First-principles data

LAK on r2SCAN geometries run on amorphous InGaZnO4 of low density (4.75 g/cm³), O atom (bonded to 1 In and 2 Zn; 3.29 Å from the defect) at an O vacancy holding two H (charge 0; as two H on metals; the missing O was bonded to 2 In and 1 Ga; nearest metals Ga at 1.9 Å, In at 2.3 Å, In at 2.3 Å, In at 3.5 Å and Zn at 4.0 Å) (remark: such values missed their lab check; a learned potential made the glass) finished: ¹⁷O QCC (C_Q) = 2.61 MHz